Computed values

According to PBEsol line-up and work functions (HSE06 valence edge cancels), the Ti/2-layer BeTe/GaAs(110) stack has a Schottky pinning parameter S of 0.33.

According to PBEsol line-up and work functions (HSE06 valence edge cancels), the Al contact on Si(110) with 3 monolayers of AlP in between has a Schottky pinning parameter S of 0.12.